Calculated properties

compound  symmetry  case  method  remark  ionization energy [eV]
rhombohedral CsIF6  R-3  (11-20) surface plane, 4.1 Å slab  HISS  -  8.65
tetragonal GeTe2  I-42d  (110) surface plane, 16.4 Å slab  HSEsol+SOC  -  5.06
rhombohedral Cd3Hg2Se5  R3m  (11-20) surface plane, 4.3 Å slab  AM05  -  5.43
rhombohedral In7GaSe8  R3m  isolated sheet, number of layers: 2  rMS-RPBEl  doubtful  5.62
orthorhombic PuBr3  Cmcm  isolated sheet, layer number N = 1  HSE06+D3(BJ)  -  7.16
orthorhombic B2NP  Pmn2_1  (100) surface plane, 12.9 Å slab  HISS  -  5.64
tetragonal HfAsP  P4/nmm  (100) surface plane, 3.6 Å slab  TASK  -  5.21
In4GaP5  I-4m2  (100) surface, 6.1 Å film  DFT (PBEsol)  -  5.17
Ir2O2F3  -  (001) film, about 11 Å thick (on the ordered crystal's own axes), with Br for the outermost F  HSE06 hybrid DFT  doubtful  6.91
monoclinic La2ScInO6  P2_1/c  (010) surface plane, 11.3 Å slab  DFT-LDA  -  5.82
VTeSe4  P-1  sheet, 1 layer  DFT-LDA  -  5.11
tetragonal Ba2MgF6  I4/mmm  (100) surface plane, 6.0 Å slab  HSE12s+SOC  -  9.63
monoclinic ZrSnS4  P2_1  (100) surface plane, 12.5 Å slab  HSE12  -  7.34
monoclinic NiV2O6  C2/c  (001) surface plane, 10.6 Å slab  mBEEF  -  8.45
orthorhombic Ti3Pt2NiGe3  Imm2  (010) surface plane, 12.3 Å slab  HSE06 hybrid DFT  -  4.40
monoclinic HfZrSe3Te  C2/m  isolated sheet, number of layers: 3  r2SCAN+rVV10  -  5.40